With LDA, we obtain for Hf2TaS3Se3 in P3m1 a D(E) averaged from about 0.4 eV below to about 0.4 eV above EF of 0.278 states/eV per atom.

Calculations on a nanosheet of HfSnSe4 in P2_1/m (2-layer slab) with MS-B86bl yield an IP of 5.82 eV.

With MACE-MPA-0 (machine-learned potential), we obtain for the (0001) face of AuAl in P6_3/mcm (4.8 Å thick film) a surface energy of 0.74 J/m².

With GGA-PBEsol, we obtain for a neutral missing Mo atom (15-fold site) in Mo4Cr3 in P6/mmm (Cr-rich limit, 28-atom supercell) a ΔEf of 4.09 eV.

Calculations on the (11-20) face of MgLa2HfO6 in R-3 (11.4 Å thick film) with HISS yield an electron affinity χ of 1.45 eV.

Calculations on a neutral missing Si atom (next to 3 Ti and 3 W) in WTi5C4Si2 in P3m1 (48 atoms/cell) with r²SCAN yield a mean outward displacement of first-shell atoms from the defect site of 0.025 angstrom and a largest atomic shift in the host crystal of 0.101 angstrom.

Calculations on Cu2Pd8Pt in C2/m with EAM (force field) yield a compression modulus of 180 GPa.

Calculations on the (110) face of InSn3Se4 in P4/mmm (14.8 Å thick film) with HSE yield a vacuum work function of 4.12 eV.